DFT results

compound & symmetry & case & theory & remark & result \\
\hline
diamond cubic Si & - & Au interstitial defect, charge 0, spin 1/2, about Td symmetry, nucleus: Si with 4 Si at 2.34 to 2.44 Å and 1 Au at 2.49 Å, 2.49 Å from the atom with the most spin, mean of 4 alike & hybrid DFT (HSE06) & this charge is never the stable one; probably depends on the cell's size & atomic spin population (Voronoi partitioning) 0.022 electrons; site-projected net spin of s character (PAW sphere) 0.005 electrons; PAW-sphere p spin population of the atom -0.002 electrons; d-projected spin magnetization within the atom's PAW sphere 0.006 electrons \\
amorphous InGaZnO4 of low density (5.24 g/cm³) & - & O atom (bonded to 1 In and 2 Ga; 2.92 Å from the defect) at an O vacancy holding one H (charge -1; as H on metal; the missing O was bonded to 2 Ga and 1 Zn; nearest metals Ga at 1.4 Å, Ga at 1.4 Å, Zn at 1.9 Å, Ga at 3.8 Å and In at 3.8 Å) & HSE06 on r2SCAN geometries & such values missed their lab check; a learned potential made the glass; metals trap two of the electrons, and in HSE06 such forms are almost never as stable as charge +1 & ¹⁷O quadrupole coupling constant (C_Q) 6.13 MHz \\
the aqueous cleavage of the Si-N bond of Si(OSiH3)(NH2)2-NHSiH3 (a cluster model of silicon oxynitride) by HF with H3O⁺ & - & 3 further explicit waters, etchant at 1 mol/L, its parts already together, associative path & LC-ωPBE-D3(BJ)/SMD//B3LYP-D4 & this method missed its lab check & complexation free energy at 25 °C (reactant complex minus separated reactants) -20.0 kJ/mol; Gibbs free energy of the first transition state (Si-F bond formation and H transfer) relative to the separated reactants at 25 °C -2.6 kJ/mol; relative free energy ΔG of the adduct IM1 at 25 °C (separated reactants taken as zero) -41.6 kJ/mol; free energy of intermediate 2 (an adduct) with respect to the isolated reactants at 25 °C -91.0 kJ/mol; ΔG(isolated reactants → TS3) at 25 °C with the Si-O bond forming in TS3 -69.9 kJ/mol; Gibbs free energy of the third intermediate (adduct) relative to the separated reactants at 25 °C -93.6 kJ/mol \\
non-crystalline Ga$_2$O$_3$ & - & O atom (neighbours Ga at 1.84 Å (which has 4 O), Ga at 1.92 Å (5 O), Ga at 1.93 Å (3 O); 2.7 Å from the defect) at an O vacancy (charge +1; the missing O was bonded to 3 Ga; nearest metals Ga at 1.9 Å, Ga at 2.3 Å, Ga at 2.5 Å, Ga at 2.7 Å and Ga at 2.9 Å) & DFT (r2SCAN) & not checked against measurements; a learned potential made the glass; the structure isn't a minimum in HSE06; this form is never the stable one in HSE06 & A$_{iso}$(¹⁷O) -127 MHz; smallest-magnitude principal value of the ¹⁷O hyperfine tensor -117 MHz; intermediate-magnitude ¹⁷O A-tensor principal component -117 MHz; largest-magnitude principal value of the ¹⁷O hyperfine tensor -148 MHz \\
Ir(211) with adsorbed CH$_3$ & - & - & rev-vdW-DF2 & this method missed its lab check on binding energies & harmonic ΔG$_{ads}$ at 200 °C, 10 Pa -1.49 eV; harmonic ΔG$_{ads}$ at 300 °C, 10 Pa -1.25 eV; harmonic ΔG$_{ads}$ at 400 °C, 10 Pa -1.01 eV \\
bare Ru(0001) & - & reaction SiH(NMe2)3 → Si(NMe2)3* + H* (SiH(NMe2)3 = tris(dimethylamino)silane) at a full inhibitor layer of (dimethylamino)trimethylsilane (bound by SiMe3(NMe2) → SiC5H14N* + ½ H2; 1.9 per nm²), 1.57 nm² cell, gas at 10 Pa & transition-state theory on optB88-vdW//r2SCAN+rVV10 & not checked against measurements; from a constrained structure, not a true saddle; the inhibitors move aside, over an unknown barrier; the top may be a constrained point on the way into the layer; with estimated vibrations & log10 of the net rate per site in s⁻¹ at 150 °C, for this reaction in the absence of competing ones -1.3; log10 of the net rate per site in s⁻¹ at 250 °C, for this reaction in the absence of competing ones -1.5; log10 of the net rate per site in s⁻¹ at 350 °C, for this reaction in the absence of competing ones -1.7 \\
wurtzite AlN & P63mc & vacancy of N next to interstitial H, in its lowest form at each charge & DFT (r2SCAN) & not checked against measurements & V$_{rel}$ (q = 0) 1.7 Å³; slope of the defect formation energy versus biaxial strain in the (001) plane (tensile positive) for charge state 0 -20 meV/%; strain sensitivity of the defect formation energy under [100] uniaxial tensile stress, signed minimum over orientations (q = 0) -15 meV/%; highest slope of formation energy vs. tensile strain among defect orientations, uniaxial stress along [100], charge 0 -4 meV/% \\
a-SiO$_2$ slab with 4.1 surface OH per nm² & - & reaction O-H* + MoO2Cl2 → O-MoO2Cl* + HCl at a full inhibitor layer of CF3COOH (bound by CF3COOH + OH* → C2O2F3* + H2O; 3.4 per nm²), less one molecule per cell,, 1.45 nm² supercell, gas pressure 10 Pa & transition-state theory on optB88-vdW//r2SCAN+rVV10 & not checked against measurements; one patch of a glass that a learned potential made; the slab has a lower form; with estimated vibrations & Arrhenius activation energy of the reaction from the adsorbed state at 400 °C 0.96 eV; common logarithm of the forward reaction rate coefficient (per second, from the adsorbed state) at 400 °C 4.3; log10 of the back-reaction rate constant in s⁻¹ at 400 °C 8.5; base-10 logarithm of the reactive sticking coefficient, 400 °C -7.3 \\
neutral Ne atom interacting with a neutral Tc atom in vacuum & - & head-on approach along the lowest potential curve found, at the stated c.m. energy & scalar-relativistic r2SCAN & not checked against measurements & distance of closest approach r$_0$ at E = 300 eV 0.680 Å; distance of closest approach r$_0$ at E = 1000 eV 0.4763 Å; distance of closest approach r$_0$ at E = 3000 eV 0.3113 Å \\
gas-phase ligand exchange AlH(CH3)2 + AlH(CH3)2 → AlH2(CH3) + Al(CH3)3 & - & - & ωB97X-D3(BJ) & - & Al-C distance (reacting bond in the reactant) 1.95 Å; Al-C Mayer bond order (reacting bond in the reactant) 1.06; Al-H distance (reacting bond in the reactant) 1.59 Å; Al-H Mayer bond order (reacting bond in the reactant) 0.94; Hirshfeld charge on the Al in the reactant 0.55 e \\
a-In–Ga–Zn–O with cation ratio In:Ga:Zn = 1:2:1 & - & O atom (bonded to 2 In and 1 Ga at 1.91 to 2.10 Å), defect-free, melt-quenched sample 2 & r2SCAN with semicore states & such values missed their lab check; a learned potential made the glass & ¹⁷O quadrupole coupling constant (C_Q) 4.97 MHz \\
single V atom on free-standing graphene with a C monovacancy whose 3 edge atoms are substituted by N & - & at its adsorption site & r2SCAN+rVV10 & - & V Bader charge 1.29 e; d$_{min}$(V–N) 1.91 Å \\
bare Cu(111) & - & reaction RuO4 → RuO4* (between the inhibitors) at a full inhibitor layer of butanoic acid (bound by nPrCOOH → C4H7O2* + ½ H2; 6.1 per nm²), less one molecule per cell,, 1.48 nm² cell, gas at 10 Pa & transition-state theory on r2SCAN+rVV10 & not checked against measurements; from a constrained structure, not a true saddle; the inhibitors move aside, over an unknown barrier; the top may be a constrained point on the way into the layer; with estimated vibrations & log10 of the back-reaction rate constant in s⁻¹ at 250 °C -11.7; base-10 logarithm of the reactive sticking coefficient, 250 °C 0.0 \\
amorphous Al$_2$O$_3$ surface with OH at an areal density of 7.2 nm⁻² & - & Cl atom (bonded to Si; accepting an H bond from O) of intact adsorbed SiH2Cl2, at a coverage of 0.90/nm² & PBEsol ΔSCF on r2SCAN+rVV10 geometries & not checked against measurements; one small patch, and a learned potential made the glass; the surface is metastable, as it has a lower form; a bond of the surface opens & Cl 2p3/2 XPS chemical shift referenced to the Cl atom bonded to Si in the free SiH$_2$Cl$_2$ molecule -1.66 eV \\
dissociative electron capture by gaseous CH$_3$CF$_3$ to give CH$_3$CF$_2$ + F⁻ & - & parent molecule: 1,1,1-trifluoroethane & B2GP-PLYP-D3(BJ)//ωB97X-D3(BJ) & not checked against measurements & thermochemical threshold at 0 K 1.97 eV \\
clean RuO$_2$(110) & - & reaction aniline → NHPh* + H* (by N-H scission), 1.18 nm² supercell, gas pressure 10 Pa & transition-state theory on r2SCAN+rVV10 & this method missed its lab check on sticking probabilities; r2SCAN+rVV10's magnetism here may be an artefact; the product can fall back, so it assumes a further step that takes 1 s & log10 of the net rate per site in s⁻¹ at 150 °C, for this reaction in the absence of competing ones -0.3; log10 of the net rate per site in s⁻¹ at 250 °C, for this reaction in the absence of competing ones -0.2; log10 of the net rate per site in s⁻¹ at 350 °C, for this reaction in the absence of competing ones -0.1; log10 of the net rate per site in s⁻¹ at 450 °C, for this reaction in the absence of competing ones -0.1 \\